Simulation summary

Formula  Symmetry  Theory  Remark  Result
Fe3Si2  Pnma  DFT (r2SCAN)  -  largest atomic moment 2.36 μB; magnetisation 1.23 T; size of the spin polarisation at Fermi level 17 %; lead of parallel spins over the best other order 27 meV per magnetic atom
monoclinic Fe2KCsS4  C2  DFT (r2SCAN)  -  largest atomic moment 3.27 μB; magnetisation 0.00 T; lead of parallel spins over the best other order -589 meV per magnetic atom
cubic Mn4MgY  F-43m  DFT (r2SCAN)  -  largest atomic moment 3.79 μB; magnetisation 0.00 T; size of the spin polarisation at Fermi level 0.0 %; lead of parallel spins over the best other order -178 meV per magnetic atom
cubic V2NdBaO6  Fm-3m  DFT (PBE)  4f moments left out  largest atomic moment 0.89 μB; magnetisation 0.00 T; size of the spin polarisation at Fermi level 0.0 %; lead of parallel spins over the best other order -73 meV per magnetic atom
monoclinic MnCoK3S3  Pm  DFT (r2SCAN)  -  largest atomic moment 3.96 μB; magnetisation 0.16 T; size of the spin polarisation at Fermi level 20 %; lead of parallel spins over the best other order -46 meV per magnetic atom
orthorhombic MnNa2Cl4  Pbam  r2SCAN+U+rVV10  the magnetic order is undecided  largest atomic moment 4.48 μB; magnetisation 0.00 T; lead of parallel spins over the best other order 0.0 meV per magnetic atom
orthorhombic ZnCoMg  Imma  DFT (r2SCAN)  -  largest atomic moment 1.53 μB; magnetisation 0.00 T; size of the spin polarisation at Fermi level 0.0 %; lead of parallel spins over the best other order -5 meV per magnetic atom
orthorhombic Co2MnB3  Cmcm  DFT (r2SCAN)  -  largest atomic moment 2.25 μB; magnetisation 0.65 T; size of the spin polarisation at Fermi level 7 %; lead of parallel spins over the best other order 39 meV per magnetic atom